DFT results

* Mn5CoNi (R3m), (0001)-plane biaxial strain: +2%: PBEsol near-Fermi-level density of states (DOS, window half-width ≈ 0.2 eV) 1.484 states/eV per atom, total energy per atom referenced to zero strain 15.12 meV/atom, average in-plane stress (tensile positive) 11.29 GPa
* Ru4CoIr7 (C2): HSE06 (remark: doubtful: a missing or small moment may come from starting with too little spin, or none) near-Fermi-level density of states (DOS, window half-width ≈ 0.4 eV) 0.701 states/eV per atom
* NaTlBr2Cl2 (Cm): r2SCAN electron effective mass m* 0.52 m_0
* AlB5N6 (P3m1), (10-10)-plane biaxial strain: -3.6%: r2SCAN theoretical direct band gap 5.430 eV